Computed values

RbCo2As2 (space group I4/mmm) was studied in r2SCAN, where its Co 3d contribution to N(EF) in states per eV per Co atom equals 0.51, its As 4s contribution to N(EF) in states per eV per As atom equals 0.006 and its As 4p contribution to N(EF) in states per eV per As atom equals 0.30.
SrCaInN (space group Cmcm) was studied in r2SCAN, where its Re εr at 633 nm wavelength equals 10 and its Im(ε) at 633 nm equals 8.7.
Within r2SCAN, La3Mg7Ag2 (space group R-3m) is found to have a lightness (L*) of 85, a CIELAB a* (+ red, − green) of -1, a CIE 1976 b* coordinate of 7 and a chroma (C*ab) of 8.
Within r2SCAN, Sc4C2S (space group Cmcm) is found to have a g(EF) of 0.36 per eV per atom.
C16H18O3 (space group P21) was studied in r²SCAN+rVV10, where its H–O nearest-neighbor distance equals 0.98 angstrom, its C–H nearest-neighbor distance equals 1.08 angstrom, its C–O nearest-neighbor distance equals 1.24 angstrom and its shortest C–C bond length equals 1.35 angstrom.
Within r²SCAN+rVV10, La4GaTeSe2 (space group P2/m) is found to have a formation enthalpy of -1.7 eV atom⁻¹.
Mg4Rh (space group I4/m) was studied in r2SCAN, where its Mg–Rh nearest-neighbor distance equals 2.68 angstrom.
Within r²SCAN+U+rVV10, Cs2KCoCl6 (space group Immm) is found to have a ΔE_hull of 44 meV per atom and a ρ_calc of 3.23 g/cm^3.